Simulation summary

We ran r2SCAN+rVV10 on a shorted capacitor of tetragonal (P4mm) PbZr0.5Ti0.5O3 (001) between Pd(001) electrodes (17 cation planes thick, ending in PbO, ordered alloy, fcc Pd strained to fit the film, single domain, at the interface that the polarization points away from) (remark: not checked against measurements; an interface reacted) and found that its surface density of contacts between the film's O and the electrode's Pd is 12.6 per nm², its shortest distance from a film oxygen atom to an electrode palladium atom is 2.24 Å, its mean contact distance d(O_film–Pd_electrode) is 2.24 Å, its surface density of contacts between the film's Pb and the electrode's Pd is 25.2 per nm², its shortest distance from a film lead atom to an electrode palladium atom is 3.06 Å and its mean contact distance d(Pb_film–Pd_electrode) is 3.06 Å.
We ran r2SCAN+rVV10 on a shorted capacitor of polar (Pca21) Hf0.5Zr0.5O2 (001) on Ti-ended TiN(111) and under Pd(111) (8 cation planes thick, ordered alloy, rock-salt TiN and fcc Pd strained to fit the film, abrupt single-domain model, polarization counted from cubic fluorite, polarized away from the top interface, at the interface that the polarization points away from) (remark: not checked against measurements; the top electrode is strained by up to 5.4%; the film became distorted at an interface) and found that its surface density of contacts between the film's O and the electrode's Pd is 11.4 per nm², its shortest distance from a film oxygen atom to an electrode palladium atom is 2.06 Å, its mean contact distance d(O_film–Pd_electrode) is 2.14 Å, its surface density of contacts between the film's Hf and the electrode's Pd is 11.4 per nm², its shortest distance from a film hafnium atom to an electrode palladium atom is 2.85 Å and its mean contact distance d(Hf_film–Pd_electrode) is 3.42 Å.